First-principles data

YSc2AlN4 (P2/m) | DFT-PBEsol (remark: doubtful: the cell and its end members may not have kept one structure) | mixing energy relative to YSc3N4 and YAl3N4 in the Cmmm structure 74.50 meV per atom
MgZn5S4Te2 (No. 156), neutral vacancy on the Zn sublattice (site 4 of 5), 36-atom cell | DFT-PBEsol (remark: doubtful: the moment doesn't fit the electron count, so bands are partly filled on this k-mesh) | net spin magnetic moment per cell 0.612 μ_B | maximum spin magnetic moment on a single atom 0.061 μ_B
Cd3Hg3S3TeSe2 (No. 157) | PBE+D3(BJ) (remark: doubtful: it includes the strain energy of another functional's geometry) | heat of formation -0.37 eV/atom
LaOs4As12 (No. 204), As-site Zn, 1 in 24 | DFT-PBE | density of states within about 0.4 eV of the Fermi energy 0.314 states/eV per atom